Computed values

Crystal, Symmetry, Functional, Drude plasma frequency [eV]
Lu₂PdZn intermetallic, "Fm3̄m, cubic", "r2SCAN, from the optical spectrum", 5.42